Calculated properties

We ran r2SCAN meta-GGA on a sheet of NbMoSe2Te2 and found that its density of states within about 0.2 eV of the Fermi energy is 0.413 states/eV per atom. When Pt₂ZrGeN₄ in Cm is calculated with DFT (PBE), the density of states within about 0.2 eV of the Fermi energy is 0.470 states/eV per atom. When Hf₄CN₃ in I4/mmm (P = 4 GPa) is calculated with DFT (PBEsol), the density of states within about 0.2 eV of the Fermi energy is 0.254 states/eV per atom. We ran DFT (PBEsol) on RbMnTe₂ in I4̄m2 (+1% (100) biaxial strain) and found that its density of states within about 0.2 eV of the Fermi energy is 0.412 states/eV per atom, its ⟨v_F⟩ is 3.719 10⁵ m/s, its DOS spin polarization near E_F is 99.99 % and its largest single-site spin moment (m_max) is 3.999 Bohr magnetons. We ran r2SCAN meta-GGA on face-centered cubic palladium and found that its density of states within about 0.2 eV of the Fermi energy is 2.061 states/eV per atom and its ⟨v_F⟩ is 2.927 10⁵ m/s. We ran DFT (PBE) on Ge5C3 in P3m1 and found that its density of states within about 0.2 eV of the Fermi energy is 0.195 states/eV per atom. We ran WC on Fe2Pt3 in I4/mmm (on the lattice of Fe2Ni3) and found that its density of states within about 0.2 eV of the Fermi energy is 1.082 states/eV per atom and its largest single-site spin moment (m_max) is 2.164 Bohr magnetons. We ran DFT (PBE) on HfTiN2 in P-6m2 (-1% uniaxial strain along [1-100]) and found that its density of states within about 0.2 eV of the Fermi energy is 0.290 states/eV per atom, its elastic strain energy is 1.561 meV/atom and its stress along the uniaxial loading direction (positive for tension) is -4.574 GPa. We ran DFT (PBE) on simple cubic antimony (P = 1 GPa) (remark: doubtful) and found that its density of states within about 0.2 eV of the Fermi energy is 0.488 states/eV per atom. We ran r2SCAN meta-GGA on AgCuNiSn in F-43m and found that its density of states within about 0.2 eV of the Fermi energy is 0.366 states/eV per atom and its ⟨v_F⟩ is 9.051 10⁵ m/s. We ran r2SCAN meta-GGA on Co₃Pt₃Cu₂ in R3m and found that its density of states within about 0.2 eV of the Fermi energy is 0.657 states/eV per atom, its DOS spin polarization near E_F is -47.40 % and its largest single-site spin moment (m_max) is 2.161 Bohr magnetons. When Ti3Nb2C2N3 in Imm2 (-0.75% biaxial strain in the (001) plane) is calculated with DFT (PBEsol), the density of states within about 0.2 eV of the Fermi energy is 0.386 states/eV per atom, the elastic strain energy is 2.228 meV/atom and the direction-averaged in-plane stress σ_ip (positive for tension) is -4.602 GPa. When CdCuO2 in R3m (+1% uniaxial strain along [0001]) is calculated with WC, the density of states within about 0.2 eV of the Fermi energy is 0.743 states/eV per atom, the ⟨v_F⟩ is 2.084 10⁵ m/s, the largest single-site spin moment (m_max) is 0.000 Bohr magnetons, the elastic strain energy is 0.366 meV/atom and the stress along the uniaxial loading direction (positive for tension) is 1.096 GPa. When a 2D sheet of Nb₂Se₃S is calculated with r2SCAN meta-GGA, the density of states within about 0.2 eV of the Fermi energy is 0.734 states/eV per atom. We ran WC on CeIr₅ in P6/mmm and found that its density of states within about 0.2 eV of the Fermi energy is 1.240 states/eV per atom. When Ge5Sn3 in Pmm2 is calculated with DFT-LDA (remark: doubtful), the density of states within about 0.2 eV of the Fermi energy is 0.029 states/eV per atom.